Simulation summary

Mn4AlC2As in No. 187, no spin
functional: rVV10
remark: doubtful: it includes the strain energy of another functional's geometry
E − E_FM (FM-initialized reference): 166.8 meV per Mn atom

Mn2Ga2Si in P-3m1, spins alternating (11-20) planes
functional: DFT (r2SCAN)
remark: doubtful: it includes the strain energy of another functional's geometry
E − E_FM (FM-initialized reference): 149.3 meV per Mn atom

Ba3Mn2S6 in I4/mmm, spins alternating (100) planes
functional: DFT (r2SCAN)
remark: doubtful: it includes the strain energy of another functional's geometry
E − E_FM (FM-initialized reference): 42.18 meV per Mn atom

Mn2Sn in P-62m, no spin
functional: DFT (PBEsol)
remark: doubtful
E − E_FM (FM-initialized reference): 308.1 meV per Mn atom

NbMnAl in No. 194, spins alternating (11-20) planes
functional: MS0
remark: doubtful: it includes the strain energy of another functional's geometry
E − E_FM (FM-initialized reference): 148.1 meV per Mn atom

Mg2MnIBr5 in Cm, spins alternating (001) planes
functional: DFT (r2SCAN)
remark: doubtful: it includes the strain energy of another functional's geometry
E − E_FM (FM-initialized reference): -1.70 meV per Mn atom

MnPtS2 in No. 166, spins alternating (0001) planes
functional: DFT (r2SCAN)
remark: doubtful: it includes the strain energy of another functional's geometry
E − E_FM (FM-initialized reference): 26.94 meV per Mn atom

BaMnCO3F2 in P63/m, no spin
functional: LDA+U
remark: doubtful: it includes the strain energy of another functional's geometry
E − E_FM (FM-initialized reference): 4736 meV per Mn atom

Mn2N in Pbcn, no spin
functional: optB88-vdW
remark: doubtful: it includes the strain energy of another functional's geometry
E − E_FM (FM-initialized reference): 73.20 meV per Mn atom

Hf4ZrMn5 in P4/mmm, no spin
functional: DFT (PBEsol)
remark: doubtful: the reference from which the result counts may be unsound
E − E_FM (FM-initialized reference): 3.55 meV per Mn atom

MnZnS2 in No. 156, spins alternating (10-10) planes
functional: DFT-LDA
remark: doubtful: it includes the strain energy of another functional's geometry
E − E_FM (FM-initialized reference): -297.5 meV per Mn atom

La3MnAlS7 in No. 173, no spin
functional: DFT (r2SCAN)
remark: doubtful: two programs disagree under PBEsol
E − E_FM (FM-initialized reference): 1970 meV per Mn atom

TaMn2In in P4/mmm, no spin
functional: WC
remark: doubtful: it includes the strain energy of another functional's geometry
E − E_FM (FM-initialized reference): 116.8 meV per Mn atom

KLiMnO2 in No. 12, no spin
functional: LDA+U
remark: doubtful: it includes the strain energy of another functional's geometry
E − E_FM (FM-initialized reference): 3586 meV per Mn atom

MnO4 in No. 10, spins alternating (001) planes
functional: r²SCAN+D3(BJ)
remark: doubtful: it includes the strain energy of another functional's geometry
E − E_FM (FM-initialized reference): 425.7 meV per Mn atom

thortveitite-type manganese pyroarsenate, no spin
functional: DFT (r2SCAN)
E − E_FM (FM-initialized reference): 2542 meV per Mn atom